According to rev-vdW-DF2, CH₃CH₂NHCH₃* on Rh(111) has an adsorption-induced change in zero-point energy of 0.04 eV, a Bader net charge Q_ads of 0.17 e, a ΔWF on adsorption, 1.01 nm² per adsorbate of -1.21 eV and an ω_max of the adsorbate (harmonic) of 3269 cm^-1.
According to PBEsol on rescaled r2SCAN geometries, H trapped at a vacancy of Al in Ti2AlN (P63/mmc) (H next to 3 Ti, including the vacancy's formation, H taken from H2 gas, removed Al referred to the pure element) (remark: not checked against measurements) has a solution energy without ZPE correction of 1.98 eV and a zero-point-corrected dissolution energy (zero-point term from r²SCAN) of 2.06 eV.
According to optB88-vdW//r2SCAN+rVV10, the reaction [CH3O]* + Hf(NMe2)4 → NMe2* + [CH3O]Hf(NMe2)3 (Hf(NMe2)4 = tetrakis(dimethylamido)hafnium) at a full inhibitor layer of trimethoxy(propyl)silane (bound by Si(nPr)(OMe)3 → SiC5H13O2* + CH3O*; 1.7 per nm²) on TiN (100), bare (lateral cell area: 1.78 nm²) (remark: not checked against measurements; other bonds change too) has a ΔE_r for forming the adsorbed products from the non-interacting reactants of -0.62 eV.
At the optB88-vdW//rev-vdW-DF2 level, Ti(C₂H₅)(CH₃)Cl₂* -> Ti(C₂H₄)(CH₃)Cl₂* + H* on γ-TiAl(110) with Al termination (remark: the same calculation in rev-vdW-DF2 missed its lab check; further bonds break past the saddle) shows a reaction barrier measured from the adsorbed reactant of 0.99 eV.
At the rev-vdW-DF2//r2SCAN+rVV10 level, the reaction Hf(NMe2)4 → Hf(NMe2)3* + NMe2* (Hf(NMe2)4 = tetrakis(dimethylamido)hafnium) at a full inhibitor layer of acetic acid (bound by AcOH → C2H3O* + O* + ½ H2; 3.9 per nm²) on pristine Mo(110) (lateral cell area: 1.54 nm²) (remark: not checked against measurements) shows a ΔE_r for forming the adsorbed products from the non-interacting reactants of -1.16 eV.
At the HSE06 ΔSCF on r2SCAN+rVV10 geometries level, a Cl atom (in HCl, which has no bond to the surface; bonded to H) of reacted PCl3 (split into Cl2P (on O) and HCl (with H from the slab, with no bond to the surface)) on a-Al₂O₃ (7.2 OH/nm²) (surface concentration Γ = 0.90 nm⁻²) (remark: not checked against measurements; one small patch, and a learned potential made the glass; the surface is metastable, as it has a lower form; other products may be lower) shows a Cl 2p3/2 CLS vs. P-bonded Cl in gas-phase PCl₃ of -0.32 eV.
At the rev-vdW-DF2 on r2SCAN+rVV10 geometries level, an isolated NO molecule on a freestanding monolayer of hexagonal BN with a four-atom nanopore (one nitrogen atom and its three neighbors missing) whose 6 rim atoms are replaced by oxygen (TS geometry for crossing the membrane) shows a net spin magnetisation of 1 μB.
According to rev-vdW-DF2, the reaction CH3C(C)CH* → CH3CC* + CH* on W(110) has a breaking C–C bond length in the transition state of 1.84 Å, a magnitude of the TS imaginary frequency with the slab atoms held fixed of 363 cm^-1, a net adsorbate charge at the transition state from Bader analysis of -1.95 e and a ZPE correction to the forward barrier of -0.05 eV.
According to r2SCAN+rVV10, the reaction SiMe3(NMe2) → SiMe3* + NMe2* (dissociative adsorption) on bare AlN(10-10) (0.93 nm² cell) has a d(Si–N) at the TS (bond formed) of 2.41 Å, a d(N–Al) at the TS (bond formed) of 1.95 Å, a d(Si–N) at the TS (bond cleaved) of 1.95 Å and a lower-bound estimate of the transition structure's imaginary frequency of 107 cm^-1.
At the transition-state theory on optB88-vdW//r2SCAN+rVV10 level, the reaction N-H* + Mo(NMe2)4 → N-Mo(NMe2)3* + HNMe2 (Mo(NMe2)4 = tetrakis(dimethylamido)molybdenum) at a full inhibitor layer of acetic acid (bound by AcOH + NH2* → C2H3O2* + NH3; 4.3 per nm²) on amorphous Si3N4 with 4.3 NH2 and 4.3 NH per nm² (1.16 nm² cell, gas at 10 Pa) (remark: not checked against measurements; its edge-sharing tetrahedra may be unusually reactive; its electronic state is in doubt; one patch of a glass that a learned potential made; the slab has a lower form; with estimated vibrations) shows a log10(r_net / s⁻¹) per site at 150 °C, competing reactions neglected of -15.1, a log10(r_net / s⁻¹) per site at 250 °C, competing reactions neglected of -12.7 and a log10(r_net / s⁻¹) per site at 350 °C, competing reactions neglected of -11.1.
At the PBEsol on HSE06 geometries level, substitutional C next to the C interstitial in diamond cubic Si (Fd-3m, no. 227) (charge -1, spin 1/2, about C2v symmetry, nucleus: Si with 4 Si at 2.34 to 2.35 Å, 4.43 Å from the atom with the most spin, mean of 4 alike) (remark: the isotropic part lacks core polarization) shows an isotropic hyperfine interaction with the ²⁹Si nucleus of -4.86 MHz and an anisotropic ²⁹Si hyperfine constant b (A∥ = a + 2b) of -1.39 MHz.
At the r2SCAN+rVV10 level, the reaction Hf-N + NH3 → Hf-NH2 + H-N of one molecule with one Hf-N bond in vitreous Hf₂Si₂O₅N₂ (for a single bond of 2.38 Å chosen as representative, the attacked Hf having 4 O and 2 N nearest neighbours and the leaving N having 2 Si and 2 Hf at 94°, 96° and 141° to the bond, molecule adjacent prior to reaction) (remark: a learned potential made the glass) shows a net charge on the attacked Hf by Bader partitioning of 2.63 e, an AIM charge on the departing nitrogen atom of -2.17 e, a Bader charge of the molecule-derived N of -1.25 e and a QTAIM charge of the transferred H atom of 0.41 e.